Computed values

InGaZnO4 (P2/m), W on In's site next to a vacancy of Zn, Ga and Zn ordered in rows, charge 0, spin 1/2, on the In site with 6 O at a mean 2.19 Å, about C1 symmetry, nucleus: W with 7 O at 1.87 to 2.60 Å, part of the defect and with the most spin
functional: HSE06 hybrid DFT
remark: transition-metal guests' couplings missed their lab check; sensitive to the k-mesh; much of the isotropic part may be the PAW potential's error; the PAW potential made test molecules' isotropic parts too large; the orbital term is left out, and may be large; the isotropic part lacks core polarization; in a test radical the isotropic part was over 25% off the all-electron value
principal ¹⁸³W hyperfine coupling constant (smallest in magnitude): -106 MHz
¹⁸³W A-tensor principal component with the second-largest absolute value: -152 MHz
largest-magnitude principal value of the ¹⁸³W hyperfine tensor: -230 MHz

baddeleyite-type HfO₂, Lu_{Hf}-W_{Hf} pair, charge -1, spin 1, about C1 symmetry, nucleus: W with 7 O at 1.99 to 2.19 Å, part of the defect and with the most spin
functional: HSE06 hybrid DFT
remark: transition-metal guests' couplings missed their lab check; much of the isotropic part may be the PAW potential's error; the PAW potential made test molecules' isotropic parts too large; the orbital term is left out, and may be large; the isotropic part lacks core polarization; in a test radical the isotropic part was over 25% off the all-electron value
principal ¹⁸³W hyperfine coupling constant (smallest in magnitude): -159 MHz
¹⁸³W A-tensor principal component with the second-largest absolute value: -179 MHz
largest-magnitude principal value of the ¹⁸³W hyperfine tensor: -199 MHz

HfZrO₄ (Pc, no. 7), Al_{Hf}-W_{Hf} pair, polar orthorhombic phase, Hf and Zr in alternate (001) planes, charge -2, spin 3/2, about C1 symmetry, nucleus: W with 6 O at 2.07 to 2.17 Å, part of the defect and with the most spin
functional: HSE06 hybrid DFT
remark: transition-metal guests' couplings missed their lab check; much of the isotropic part may be the PAW potential's error; the PAW potential made test molecules' isotropic parts too large; the orbital term is left out, and may be large; the isotropic part lacks core polarization; in a test radical the isotropic part was over 25% off the all-electron value
principal ¹⁸³W hyperfine coupling constant (smallest in magnitude): -137 MHz
¹⁸³W A-tensor principal component with the second-largest absolute value: -143 MHz
largest-magnitude principal value of the ¹⁸³W hyperfine tensor: -148 MHz